First-principles data

crystal & space group & system & method & result \\
\hline
Ti2MoNbRu4 & Pmmm & -3.6% biaxial strain in the (100) plane, other dimensions held & r2SCAN meta-GGA & electronic density of states near the Fermi level (within about 0.2 eV) 0.686 states/eV per atom; energy relative to the unstrained structure 75.51 meV/atom; mean biaxial stress (tension positive) -24.65 GPa \\
beta1-PdZn & - & -0.8% [001] uniaxial strain & DFT (PBE) & electronic density of states near the Fermi level (within about 0.2 eV) 0.215 states/eV per atom; mean carrier speed at the Fermi energy 11.54 10⁵ m/s \\